First-principles data

We ran MACE-MPA-0 (machine-learned potential) on Au₂Ge₂Rh₂S₃Se₅ (space group Cm) and found that its K0 is 79 GPa.
When the (110) surface of BaHg2 (space group Imma) (4.3 Å film) is calculated with r²SCAN, the E_vac − EF is 2.61 eV.
When the (010) surface plane of Nb₆Ti₂Zr (space group C2/m) (film thickness 6.9 Å) is calculated with r²SCAN, the mean NN distance is 2.706 Å, the distance between the top and bottom atomic planes of the slab is 4.746 Å and the minimum distance between any two atoms is 2.639 Å.
When a barium dopant on a strontium site (Ba_Sr) in Bi₂O₄Sr (space group C2/m) (sublattice concentration 1/4) is calculated with LDA (remark: doubtful: it includes the strain energy of another functional's geometry), the substitution energy E_sub is 0.25 eV.
When a neutral vacant titanium site (Va_Ti) (site 4 of 5) in C₄Ti₅V₃ (space group Cm) (36-atom supercell, referenced to the pure elements) is calculated with revTPSS (remark: doubtful: it includes the strain energy of another functional's geometry), the formation energy is 4.97 eV.
We ran r²SCAN on Ba2CN2Br2 (space group C2/m) and found that its computed largest eigenvalue gap in the neighborhood of the Fermi level is 4.310 eV and its computed ε(lowest unoccupied) − ε(highest occupied) is 4.310 eV.
When a neutral La interstitial in LaPd4Zn (space group Cmmm) (36-atom cell, from the pure elements) is calculated with r²SCAN, the formation energy is 1.50 eV.
We ran HSE on Bi₈PdRh₂Zn (space group I4/mmm) and found that its ΔHf is -0.23 eV atom⁻¹.
When Al substituting for Si (site 4 of 5) in GeSi5C6 (space group Cm) (6.67% Al) is calculated with r2SCAN+D3(BJ), the length of lattice vector a is 10.96 Å, the lattice constant b is 3.048 Å, the c lattice constant is 9.623 Å, the mean dopant–neighbour distance over the 4 closest atoms is 1.965 Å and the atomic volume change ΔΩ/Ω0 is 0.863 %.
When AsBiCu₆S₈ (space group F-43m) is calculated with optPBE-vdW, the ΔHf is -0.29 eV atom⁻¹.
We ran HSE on the (10-10) surface plane of IrRh₂Sc₃Sn₃ (space group P-62m) (film thickness 19.2 Å) and found that its E_vac − EF is 4.14 eV.
We ran PET-MAD-S 1.6 (machine-learned potential) on In₅Mg₄Zn (space group P4/mmm) and found that its atomic volume is 21.9 Å³/atom.